Compound  System  Method  Shortest W-Cl distance (center to ligand) [Å]  Longest W-Cl distance (center to ligand) [Å]  W-N distance [Å]  Smallest Cl-W-Cl angle [degrees]  Largest Cl-W-Cl angle [degrees]  Smallest Cl-W-N angle [degrees]
gaseous WCl5(NMe3)  name: pentachloro(trimethylamine)tungsten  ωB97X-D3(BJ)  2.260  2.320  2.390  88  178  84